Simulation summary

Task: estimate the r2SCAN+rVV10 result for Ba2AgInTe5 (Cmc2_1).
Answer: mean Ag Bader volume 27.4 Å3, mean Ba Bader volume 29.7 Å3, mean In Bader volume 23.8 Å3 and mean Te Bader volume 44.5 Å3

Q: What does r2SCAN+rVV10 give for NbBr2F2 (Immm)?
A: The mean Nb Bader volume is 11.8 Å3, the mean Br Bader volume is 31.4 Å3 and the mean F Bader volume is 15.8 Å3.

Task: estimate the r2SCAN result for Sr2Cu3Zn5 (P-4m2).
Answer: mean Sr Bader volume 18.8 Å3, mean Cu Bader volume 18.5 Å3 and mean Zn Bader volume 19.4 Å3

Task: estimate the r2SCAN+rVV10 result for La5C2I9 (P-1).
Answer: mean La Bader volume 23.4 Å3, mean C Bader volume 14.8 Å3 and mean I Bader volume 46.6 Å3